First-principles data

crystal & symmetry & case & theory & remark & acceptor ionization energy (0/-) [eV] & (0/-) thermodynamic transition level below the conduction band edge [eV] \\
\hline
monoclinic HfO2 & P21/c & N on O's site, on the O site with 4 Hf neighbours at a mean 2.20 Å, net spin 1 μB at charge 0 and 0 μB at charge -1, in a metastable form at charge 0 & DFT-r2SCAN & one charge is never the lowest (negative U); this method missed its lab check & 0.79 & 3.80 \\